First-principles data

r2SCAN meta-GGA gives ordered PbSe0.5Te0.5 (P4/mmm, #123) (1.5 GPa) a lattice constant a of 4.459 Å, a lattice constant c of 6.307 Å, a density of 8.223 g/cm³, a mean distance to the nearest neighbour of 3.153 Å and a mean distance from the Pb site to its 6 nearest neighbours of 3.153 Å. DFT (PBE) predicts that NaGe3P3 (Pmc2_1, #26) (biaxial ε∥ = -2%, (001) plane) has an electron effective mass of 0.38 m_e. SevenNet-l3i5 (machine-learned potential) gives TiSi2C2Sn (P3m1, #156) an elastic constant C11 of 183.7 GPa, an elastic constant C12 of 116.5 GPa, an elastic constant C13 of 52.22 GPa, an elastic constant C33 of 226.4 GPa and an elastic constant C44 of -179.3 GPa. DFT (PBEsol) predicts that CsGaOSe (Pmm2, #25) has a formation energy of -1.1 eV/atom. LDA (VWN) gives CdMnTe2 (Cm) (+2.25% shear strain between [100] and [010]) a magnetic moment of 0.0 μB/atom. DFT (PBE) gives Ti3Si3N8 (P-6, #174) a volume of 12 Å³/atom. DFT (PBEsol) predicts that BiO2 (P42/mnm) (started as rutile) has a density of states within about 0.4 eV of the Fermi level of 0.364 states/eV per atom and an energy relative to the fluorite structure of -50.47 meV/atom. MACE-MPA-0 (machine-learned potential) predicts that MnFeAuAl (F-43m) has a lowest optical phonon at the zone centre (negative if imaginary) of 141.9 cm⁻¹. DFT-LDA predicts that HfC (hafnium monocarbide) (P6_3mc, #186) has a density of 11.38 g/cm³, a mean distance to the nearest neighbour of 2.156 Å, a lattice constant a of 3.743 Å, a lattice constant c of 9.163 Å and a mean distance from the Hf site to its 4 nearest neighbours of 2.189 Å. Experiment gives HfC (NaCl type, Fm-3m) a density of 12.67 g/cm³ (X-ray density). PET-OMat-S (machine-learned potential) predicts that NaAgH2S2 (Pccm, #49) has a volume of 21 Å³/atom. DFT (PBE) predicts that GaAl2PAs2 (P3m1, #156) (-1.5% [0001] uniaxial strain) has an electron effective mass of 0.10 m_e. DFT-LDA predicts that fcc Ir (Fm-3m) has a density of 23.20 g/cm³ and a lattice constant a of 3.803 Å. When it is measured, the density is 22.4 g/cm³ (fcc, 293 K) and a = 3.84 Å. DFT (PBEsol) predicts that Ga3P2As (I-4m2, #119) (in the In3P2As lattice) (remark: doubtful) has an elastic constant C44 of 35.32 GPa, a Poisson's ratio (Hill average) of -0.010, a longitudinal speed of sound in a polycrystal of 4.204 km/s, a transverse speed of sound in a polycrystal of 2.988 km/s and an elastic Debye temperature of 324.1 K. DFT (PBE) gives SnSi3O8 (C2) (remark: doubtful) a hole mass (harmonic mean over directions) of 4.106 m_e. Tersoff (force field) gives ZnO (F-43m) (+2% biaxial strain in the (111) plane, other dimensions held) a lowest optical phonon at the zone centre (negative if imaginary) of 625.9 cm⁻¹. PBE0@PBE gives Ba3B2N4 (barium nitridoborate) (P2_12_12_1, #19) a calculated band gap of 4.3 eV.